DFT results

(101)-oriented alpha-cristobalite SiO2 with 4.9 Q3 Si-OH surface sites per nm², gain peak (mostly the O-H stretch of hydrogen-bonded OH bonded to Si) in the infrared difference spectrum (after less before, reacting groups only, field normal to the surface, 20 cm-1 line width) of the step Zn-O-H* + Hf(NMe2)4 → Zn-O-Hf(NMe2)3* + HNMe2 (earlier: ZnMe2 binds at O-H and loses Me as CH4, then H2O replaces the grafted group's Me with OH, releasing CH4), cell area 1.6 nm²
functional: r²SCAN+rVV10
remark: such values missed their lab check in r2SCAN+rVV10; the product may have lower forms
ω_harm: 2831 cm-1